Calculated properties

Q: What does r2SCAN give for the neutral V_{Cr} defect in La2CrO6 [C2/c] (in the chromium-rich limit)?
A: The ΔE_f is 9.51 eV.

Task: estimate the r²SCAN+rVV10 result for the neutral V_{Cs} defect in CsSnS3 [P-1] (in the cesium-rich limit).
Answer: ΔE_f 4.41 eV

Task: estimate the r2SCAN result for the neutral V_{C} defect in ZnC4O4·2H2O [C2/c] (8f (0.04, 0.37, 0.34), under carbon-rich growth conditions).
Answer: ΔE_f 1.83 eV

Q: What does r2SCAN give for the neutral V_{Ca} defect in CaY2O4 [Fd-3m] (in the calcium-rich limit)?
A: The ΔE_f is 10.55 eV.

Q: What does r2SCAN give for the neutral Va_{V} defect in TiAl3-type VPd3 (in the vanadium-rich limit)?
A: The ΔE_f is 2.46 eV.

Q: What does r2SCAN give for the neutral V_{Ag} defect in ScAg4 [I4/m] (in the silver-rich limit)?
A: The ΔE_f is 1.23 eV.

Q: What does r2SCAN give for the neutral V_{Sr} defect in Sr2ZrIrO6 [I4/m] (in the strontium-rich limit)?
A: The ΔE_f is 6.13 eV.

Task: estimate the r2SCAN result for the neutral V_{B} defect in LaB6 (lanthanum hexaboride) [Pm-3m] (in the boron-rich limit).
Answer: ΔE_f 3.35 eV